Calculated properties

Al diffusion in fcc Cu along the Σ3 (111) symmetric tilt grain boundary with tilt axis [11̄0] / RPBE (remark: the same calculation in r2SCAN missed its lab check) / activation energy for diffusion along [11̄0] (including any defect formation energy): 1.64 eV / activation energy for diffusion along [112̄] (including any defect formation energy): 1.64 eV / activation energy in the easiest direction minus the bulk value: 0.01 eV / effective boundary activation energy with segregation, Qgb + E_seg, minus the bulk activation energy (lowest-Q direction): 0.01 eV